Calculated properties

At the r2SCAN meta-GGA level, SrCuAs (P63/mmc) shows a maximum directional lattice thermal conductivity at 300 K from the Boltzmann transport equation with r2SCAN of 6.06 W m⁻¹ K⁻¹.
According to r2SCAN meta-GGA, cubic hafnium(IV) nitride has a maximum directional lattice thermal conductivity at 300 K from the Boltzmann transport equation with r2SCAN of 6.76 W m⁻¹ K⁻¹.